Crystal	Case	Method	Result
first intermediate in the aqueous cleavage of the Si-N bond of SiF3-N(SiH3)2 (a cluster model of silicon nitride) by water (helped by acetic acid)	3 further explicit waters, etchant at 1 mol/L, associative path; at this point: adduct	B3LYP-D4/C-PCM	d(Si–N) for the bond to the leaving group 1.730 angstrom; internuclear separation R(Si–O) of the new bond 1.715 angstrom; new bond–leaving group bond angle 123 deg
fourth transition state in the aqueous cleavage of the Si-N bond of SiF3-N(SiH3)2 (a cluster model of silicon nitride) by F⁻	1 further explicit water, etchant at 1 mol/L, associative path; at this point: Si-N breaks	B3LYP-D4/C-PCM	d(Si–N) for the bond to the leaving group 2.542 angstrom; imaginary-mode frequency νi (magnitude) 85 cm-1
the third transition state in the aqueous cleavage of the Si-N bond of Si(NH2)3-N(CH3)SiH3 (a cluster model of SiCN) by water	3 further explicit waters, in pure water, associative path; at this point: Si-O forms	B3LYP-D4/C-PCM	d(Si–N) for the bond to the leaving group 1.772 angstrom; imaginary-mode frequency νi (magnitude) 169 cm-1; forming Si–O bond distance 2.483 angstrom; angle between the incoming and leaving groups at the reaction center 171 deg
second intermediate species in Si–N bond rupture via H3PO4 attack on SiF3-NHSiH3 (a molecular model of silicon nitride) in water	4 further explicit waters, etchant at 1 mol/L, associative path; at this point: adduct	B3LYP-D4/C-PCM	d(Si–N) for the bond to the leaving group 1.920 angstrom; internuclear separation R(Si–O) of the new bond 1.662 angstrom; new bond–leaving group bond angle 88 deg
intermediate in the aqueous cleavage of the Si-N bond of Si(OPO(OH)2)(OH)2-NHSiH3 (a cluster model of nitride in phosphoric acid) by H2PO4⁻	3 further explicit waters, etchant at 1 mol/L, associative path; at this point: adduct	B3LYP-D4/C-PCM	d(Si–N) for the bond to the leaving group 2.005 angstrom
gas-phase ligand exchange SiH(N(CH3)2)3 + GeH4 → SiH2(N(CH3)2)2 + GeH3N(CH3)2	-	ωB97X-D3(BJ)	bond length r(Si–N) (reactant 1, reacting bond) 1.72 angstrom; MBO(Si–N) for the reacting bond in the first reactant 1.14; q_Hirshfeld(Si) in the first reactant 0.41 e; reacting Ge-H bond distance in reactant 2 1.53 angstrom; Mayer bond order of the reacting Ge-H bond in the second reactant 0.96; Hirshfeld charge on Ge in the second reactant 0.24 e
reactant complex of the gas-phase reaction Si(CH3)2(N(CH3)2)2 + Si(NH2)(OSiH3)3 → Si(CH3)2(NH2)(N(CH3)2) + Si(OSiH3)3(N(CH3)2)	singlet; second reactant: a molecular model of an amino group on oxide; surface modeled: silicon oxynitride	ωB97X-D3(BJ)	Si-N distance (shorter bond that the reaction breaks) 1.69 Å; Si-N Mayer bond order (shorter bond that the reaction breaks) 1.35; Si-N distance (longer bond that the reaction breaks) 1.75 Å; Si-N Mayer bond order (longer bond that the reaction breaks) 0.96; Si–N bond length (shorter bond formed by the reaction) 4.02 angstrom; MBO of the shorter Si–N bond formed by the reaction 0.00
the third transition state in the aqueous cleavage of the Si-N bond of SiF3-NHSiH3 (a cluster model of silicon nitride) by water	4 further explicit waters, in pure water, associative path; at this point: H transfer	B3LYP-D4/C-PCM	d(Si–N) for the bond to the leaving group 1.796 angstrom; imaginary-mode frequency νi (magnitude) 975 cm-1
third transition state of H3PO4 attack on the silicon nitride model cluster SiF3-NHSiH3 in aqueous solution (Si–N cleavage pathway)	no further explicit waters, etchant at 1 mol/L, associative path; at this point: Si-N breaks and H transfer	B3LYP-D4/C-PCM	d(Si–N) for the bond to the leaving group 3.230 angstrom; imaginary-mode frequency νi (magnitude) 135 cm-1
transition state of the gas-phase ligand exchange Hf(N(CH3)2)3Cp + Si2H6 → HfH(N(CH3)2)2Cp + CH3N(CH3)SiH2SiH3	along the singlet reaction coordinate	ωB97X-D3(BJ)	forming Si–N bond length 2.48 angstrom; Mayer bond order of the forming Si-N bond 0.18
the fourth transition state in the aqueous cleavage of the Si-N bond of SiF3-NHSiH3 (a cluster model of silicon nitride) by water (helped by H2SO4)	3 further explicit waters, etchant at 1 mol/L, its parts already together, associative path; at this point: Si-O breaks and H transfer	B3LYP-D4/C-PCM	d(Si–N) for the bond to the leaving group 1.931 angstrom; imaginary-mode frequency νi (magnitude) 70 cm-1
fourth intermediate in the aqueous cleavage of the Si-N bond of Si(NHSiH3)F2-NHSiH3 (a cluster model of silicon nitride) by two HF	3 further explicit waters, etchant at 1 mol/L, its parts already together, associative path; at this point: adduct	B3LYP-D4/C-PCM	d(Si–N) for the bond to the leaving group 1.937 angstrom; internuclear separation R(Si–O) of the new bond 1.829 angstrom; new bond–leaving group bond angle 88 deg
initial intermediate of acidic (H3O⁺) hydrolysis of the Si-N bond in the silicon nitride cluster SiF3-NHSiH3 in water	6 further explicit waters, etchant at 1 mol/L, associative path; at this point: adduct	B3LYP-D4/C-PCM	d(Si–N) for the bond to the leaving group 1.728 angstrom; internuclear separation R(Si–O) of the new bond 1.728 angstrom; new bond–leaving group bond angle 124 deg
the sixth transition state in the aqueous cleavage of the Si-N bond of Si(NH2)2(OH)-N(SiH3)2 (a cluster model of silicon nitride) by HF with HCl	3 further explicit waters, etchant at 1 mol/L, its parts already together, associative path; at this point: Si-N breaks	B3LYP-D4/C-PCM	d(Si–N) for the bond to the leaving group 2.637 angstrom; imaginary-mode frequency νi (magnitude) 96 cm-1
the first transition state in the aqueous cleavage of the Si-N bond of Si(CH2SiH3)(OH)2-NHSiH3 (a cluster model of SiCN) by H2F3⁻	3 further explicit waters, etchant at 1 mol/L, associative path; at this point: Si-F forms	B3LYP-D4/C-PCM	d(Si–N) for the bond to the leaving group 1.885 angstrom; imaginary-mode frequency νi (magnitude) 154 cm-1; forming Si–F bond distance 2.322 angstrom; angle between the incoming and leaving groups at the reaction center 170 deg
the product complex of the gas-phase ligand exchange Sc(N(CH3)2)3 + Si2H6 → ScH(N(CH3)2)2 + CH3N(CH3)SiH2SiH3	singlet	ωB97X-D3(BJ)	r(Si–N) for the bond made in the reaction 1.79 angstrom; Si-N Mayer bond order (bond formed by the reaction) 0.87